Computed values

Formula; Symmetry; Functional; Remark; Result
RuSrCs2O6; Fm-3m; HSE06; doubtful; hole mass (harmonic mean over directions) 3.930 m_e
MgBi2Te4; R-3m; TASK; -; hole mass (harmonic mean over directions) 0.351 m_e
BiCd2YO6; R3; PBEsol; -; "hole mass (harmonic mean over directions) 3.219 m_e; shear modulus (Hill average) 55.01 GPa; Young's modulus (Hill average) 146.0 GPa; elastic constant C11 237.4 GPa; elastic constant C12 126.5 GPa"
Mg2YNbO6; R3; MVS; doubtful; hole mass (harmonic mean over directions) 3.994 m_e
Ag2CuAsS4; I-42m; r2SCAN; -; hole mass (harmonic mean over directions) 0.208 m_e
Hg3CdSnS5; R3m; PBEsol; doubtful: the gap is so narrow that the bands may be inverted; hole mass (harmonic mean over directions) 0.945 m_e
aluminum vanadate; Cmcm; r2SCAN; -; "hole mass (harmonic mean over directions) 1.923 m_e; highest zone-centre vibration of the computed cell 989.7 cm⁻¹"
PbLiSeI; R3m; r2SCAN; -; hole mass (harmonic mean over directions) 0.800 m_e
ordered Sr0.5Ca0.5O; R-3m; PBEsol; -; "hole mass (harmonic mean over directions) 0.809 m_e; shear modulus (Hill average) 66.91 GPa; Young's modulus (Hill average) 165.0 GPa; elastic constant C11 187.2 GPa; elastic constant C12 59.03 GPa"
B2CSe; I-42d; LDA; -; hole mass (harmonic mean over directions) 0.350 m_e
Cd2Pb3S2Te3; R3m; HLE17; -; hole mass (harmonic mean over directions) 0.456 m_e
Ba5SrB2P2O6; P-6m2; MS-PBEl; doubtful; hole mass (harmonic mean over directions) 0.976 m_e
Ca3NF3; P21/m; GLLB-SC; doubtful; hole mass (harmonic mean over directions) 3.036 m_e
ordered Sc0.5In0.5N; P4/nmm; PBEsol; -; "hole mass (harmonic mean over directions) 0.478 m_e; shear modulus (Hill average) 122.4 GPa; Young's modulus (Hill average) 303.6 GPa; elastic constant C11 376.1 GPa; elastic constant C12 79.27 GPa"
ordered TiPtGe0.5Sn0.5; R3m; PBEsol; -; "hole mass (harmonic mean over directions) 0.723 m_e; shear modulus (Hill average) 62.30 GPa; Young's modulus (Hill average) 165.3 GPa; elastic constant C11 250.2 GPa; elastic constant C12 116.7 GPa"
SnSc2GeO7; Cm; r2SCAN; doubtful; hole mass (harmonic mean over directions) 2.225 m_e
Zn3SrBa2O6; C2; SCAN+rVV10; -; "hole mass (harmonic mean over directions) 2.276 m_e; energy of mixing from BaZnO2 and SrZnO2 in the P3121 structure 1.235 meV/atom"
PbGe3Si2N8; R3m; r2SCAN; doubtful; hole mass (harmonic mean over directions) 1.867 m_e
PbLi2Se2; P-3m1; TASK; -; hole mass (harmonic mean over directions) 0.550 m_e
TiLuSbO6; P312; r2SCAN; doubtful; hole mass (harmonic mean over directions) 2.430 m_e
K3Lu3Se4S2; C2/m; PBEsol; -; "hole mass (harmonic mean over directions) 0.407 m_e; shear modulus (Hill average) 25.48 GPa; Young's modulus (Hill average) 63.59 GPa; highest zone-centre vibration of the computed cell 245.2 cm⁻¹; energy of mixing from KLuSe2 and KLuS2 in the P-3m1 structure 4.133 meV/atom; Poisson's ratio (Hill average) 0.247"
YCd2AsO6; R3; PBEsol; -; "hole mass (harmonic mean over directions) 2.678 m_e; shear modulus (Hill average) 71.43 GPa; Young's modulus (Hill average) 186.2 GPa; elastic constant C11 298.8 GPa; elastic constant C12 135.6 GPa"
AlZn2LiO4; I-42m; AM05; -; hole mass (harmonic mean over directions) 0.995 m_e
ordered In2Si0.5Ge1.5O7; P1; r2SCAN; doubtful: the cell isn't fully relaxed; "hole mass (harmonic mean over directions) 1.754 m_e; highest zone-centre vibration of the computed cell 1116 cm⁻¹; energy of mixing from In2Si2O7 and In2Ge2O7 in the P21/c structure 3.672 meV/atom"